With DFT-PBEsol, we obtain for Nb2Ni3Al (space group P6_3/mmc) an elastic stiffness c33 of 374.8 GPa, an elastic stiffness c44 of 79.44 GPa, a maximum phonon frequency at Γ (simulation cell) of 430.9 cm-1, a Poisson's ratio (Voigt–Reuss–Hill average) of 0.292, a longitudinal sound velocity vl (polycrystalline) of 6.425 km/s and a transverse sound velocity vt of the polycrystalline aggregate of 3.484 km/s.
Calculations on the point defect S_Te⁰ (site 1 of 3) in Cd5SSeTe3 (space group Cm) (30-atom cell, from the pure elements) with DFT-PBEsol yield an E_f of -0.5 eV.
With DFT (LDA), we obtain for the point defect Sb_Ge in Zr2TiGeO8 (space group P2) (1 in 4) (remark: doubtful: it includes the strain energy of another functional's geometry) a substitution energy E_sub of 1.5 eV.
Calculations on Cs2K2Mg4Sb3As (space group I4mm) with mBJ yield an electron effective mass of 0.34 m_0.
With HISS, we obtain for BaIrIn4 (space group Pmma) a mean density of states in a window of roughly ±0.4 eV centred on EF of 0.286 states/eV per atom.
Calculations on the (11-20) surface plane of ZrNb2WN4 (space group P3m1) (7.4 Å film) with optPBE-vdW yield a mean density of states in a window of roughly ±0.2 eV centred on EF of 0.484 states/eV per atom.
With TM, we obtain for the (100) surface plane of Ta2InSe2S2 (space group Imm2) (5.1 Å film) (remark: doubtful: it includes the strain energy of another functional's geometry) a specific surface energy of 1.0 J m-2.
Calculations on BaGdO3 (space group R-3c) with hybrid DFT (HSE06) yield a spin polarization around the Fermi energy of 99.99 % and a maximum atom-resolved spin moment of 6.791 μ_B.
Calculations on Ga substituting for Si (6-fold site) in BaSi4O9 (space group P-6c2) (1 in 8) with DFT (r2SCAN) yield a reflectance at 589 nm of 4.254 %, a n(589 nm) of 1.515, an Im(ñ) at 589 nm of 0.066, a n(193 nm) of 1.865 and an Im(ñ) at 193 nm of 0.029.
With PBEsol+SOC, we obtain for the point defect Bi_Pd in PdSiS3 (space group C2/m) (1 in 6) (remark: doubtful: the moment doesn't fit the electron count, so bands are partly filled on this k-mesh) a total spin magnetic moment of the cell of 0.768 μ_B, a maximum atom-resolved spin moment of 0.319 μ_B and a maximum on-site orbital magnetic moment (absolute value) of 0.021 μ_B.
With DFT-PBEsol, we obtain for the point defect Si_Ga (4-fold site) in Y2AgCu4Ga3 (space group C222) (1 in 9) a mean density of states in a window of roughly ±0.4 eV centred on EF of 0.527 states/eV per atom.
With r2SCAN+SOC, we obtain for the point defect Sb_Si in LaCu2GeSi (space group I4mm) (1 in 5) (remark: doubtful: it includes the strain energy of another functional's geometry) a substitution energy E_sub of 0.0 eV.
With DD-RSH-CAM, we obtain for the point defect V_Li⁰ in lithium hydrogen selenide (LiHSe) (space group Cc) (72-atom cell) a maximum atom-resolved spin moment of 0.070 μ_B.
Calculations on the point defect Ge_Sn in strontium orthostannate (Sr2SnO4) (space group P4_2/ncm) (1 in 4) with DFT (r2SCAN) (remark: doubtful: this method may have relaxed the cell to another structure than the given one) yield a substitution energy E_sub of -0.1 eV.
With DFT (r2SCAN), we obtain for the point defect V_W⁰ (next to 3 S and 3 Se) in NbW3S6Se2 (space group Imm2) (24-atom cell) a mean density of states in a window of roughly ±0.4 eV centred on EF of 0.355 states/eV per atom.
Calculations on SrCa2Cr3Ni3P6 (space group F222) with DFT-PBEsol yield a calculated band-gap energy of 0.0 eV.
With DFT (r2SCAN), we obtain for a neutral Ga-on-Ni antisite (site 2 of 3) in La2Ni4GaSi3 (space group P-4m2) (30-atom cell) an average outward displacement of the defect's nearest neighbors of 0.130 Å and a maximum change in position of a host atom of 0.138 Å.
Calculations on the point defect Tl_In (site 2 of 3) in Pt3In2 (space group P6_3/mmc) (1 in 16) with DFT-PBEsol (remark: doubtful) yield a mean density of states in a window of roughly ±0.4 eV centred on EF of 0.215 states/eV per atom.
With MACE-MPA-0 (machine-learned potential), we obtain for Yb2NbAsO8 (space group I-4m2) a K0 of 93 GPa.
Calculations on MgLa2Y (space group C2/m) with DFT-PBEsol (remark: doubtful: it relaxed to a cell whose proportions differ from the given one's by over 8%) yield an elastic stiffness c33 of 43.71 GPa, an elastic stiffness c44 of 35.68 GPa, a Poisson's ratio (Voigt–Reuss–Hill average) of 0.244, a longitudinal sound velocity vl (polycrystalline) of 3.440 km/s, a transverse sound velocity vt of the polycrystalline aggregate of 2.002 km/s and an elastic Debye temperature θD of 210.9 K.
Calculations on the (11-20) surface plane of BaMnPtO6 (space group P312) (5.1 Å film) with hybrid DFT (HSE06) (remark: doubtful: the cells may be in different spin or electronic states, so their differences needn't come from the stated change) yield a valence band maximum below the vacuum level of 7.2 eV.
With vdW-DF-cx, we obtain for Mg8In6AlCd (space group I4/mmm) a mean density of states in a window of roughly ±0.4 eV centred on EF of 0.375 states/eV per atom.
With DFT (LDA), we obtain for a (11-20)-cut slab of WMoGe2 (about 10 Å thick) an E_vac − EF of 4.5 eV.
Calculations on In2TeS (space group Ima2) with DFT-PBEsol yield a ΔHf of -0.3 eV per atom.
With DFT (LDA), we obtain for the point defect Bi_Zr⁰ (4-fold site) in Zr6SnBi2 (space group P31m) (27-atom cell) a mean density of states in a window of roughly ±0.4 eV centred on EF of 0.691 states/eV per atom.
With DFT-PBEsol, we obtain for the (010) surface plane of InAlSb2 (space group Cm) (8.4 Å film) a ⟨dNN⟩ of 2.784 Å, a height difference between the highest and lowest nuclei in the film of 6.286 Å and a shortest interatomic distance of 2.688 Å.
With HISS, we obtain for a two-dimensional structure of ZrS2Br2 (space group P-1) (1 layer) an electron effective mass of 2.94 m_0.
Calculations on GeC3 (space group P-4m2) with DFT (r2SCAN) yield a Hill shear modulus of 242.8 GPa, a modulus of elasticity (Hill average) of 558.0 GPa, a Poisson's ratio (Voigt–Reuss–Hill average) of 0.149, a longitudinal sound velocity vl (polycrystalline) of 10.60 km/s, a transverse sound velocity vt of the polycrystalline aggregate of 6.806 km/s and an elastic Debye temperature θD of 1086 K.
With DFT (r2SCAN), we obtain for Ir2Rh3 (space group P21/m) a shortest interatomic distance of 2.676 Å.
Calculations on a (100)-cut slab of Fe2CoPdNi2 (about 11 Å thick (on the ordered crystal's own axes), with Ir for the outermost Ni) with HSE12s yield a mean density of states in a window of roughly ±0.2 eV centred on EF of 0.284 states/eV per atom, a spin polarization around the Fermi energy of -18.64 % and a maximum atom-resolved spin moment of 3.539 μ_B.
With TM, we obtain for the point defect Pt_Ni (site 1 of 3) in parkerite-type Ni3Bi2Se2 (1 in 12) (remark: doubtful: it includes the strain energy of another functional's geometry) a substitution energy E_sub of 0.0 eV.
Calculations on Ca2Pd2Ag (space group Immm) with OFR2 yield a calculated band-gap energy of 0.0 eV.